compound & space group & case & theory & result \\
\hline
VNiSi & P3m1 & In-for-Si substitution (next to 4 Ni), 1 out of 12 & PBEsol & substitution energy 1.50 eV \\
LaSnO(100) slab & P4/nmm & 8.1 Å thick film & r2SCAN & work function 1.95 eV \\